Computed values

Compound & System & Functional & Remark & ¹¹⁵In hyperfine A-tensor eigenvalue with the smallest absolute value [MHz] & ¹¹⁵In A-tensor principal component (middle in magnitude) [MHz] & Largest-magnitude principal value of the ¹¹⁵In hyperfine tensor [MHz] \\
\hline
ZB InP & pair made of a Cd atom occupying an In lattice site and a Cd atom occupying an In lattice site (Cd$_{In}$–Cd$_{In}$), charge -1, spin 1/2, about C2v symmetry, nucleus: In with 4 P at 2.52 to 2.57 Å, 2.52 Å from the atom with the most spin, mean of 2 alike & HSE06 & probably depends on the cell's size; the isotropic part lacks core polarization & -76.9 & -77.8 & -82.3 \\